As measured, Fe (Im-3m) has a mean surface energy of 1.95 J/m². When a (110) slab of ferrite (Fe) (film thickness 10.0 Å) is calculated with PBE, the surface energy is 2.48 J/m².